DFT results

Ni5Ir4 (space group I4/mmm, #139); r2SCAN; elastic constant (C11): 482 GPa; elastic constant (C12): 160 GPa; elastic constant (C13): 208 GPa; elastic constant (C33): 369 GPa; elastic constant (C44): 173 GPa; elastic constant (C66): 100 GPa
Ti4VPd (space group C2/m, #12); r2SCAN; elastic constant (C11): 186 GPa; elastic constant (C12): 110 GPa; elastic constant (C13): 88.0 GPa; elastic constant (C22): 211 GPa; elastic constant (C23): 86.6 GPa; elastic constant (C33): 231 GPa